1. BaZnOS (100) surface in Cmcm, 5.9 Å film: revTPSS electron affinity (EA) 2.3 eV
2. W₂Mo (110) surface in Cmme, 3.8 Å film: DFT-LDA vacuum work function 4.5 eV
3. TaMoC₂ (112̄0) surface in P6̄m2, 5.9 Å film: PET-MAD-S 1.6 (machine-learned potential) surface formation energy 3.2 J m⁻²
4. TeSe₃ in Im3̄m: r2SCAN meta-GGA DOS near EF (about ±0.4 eV) 0.539 states/eV per atom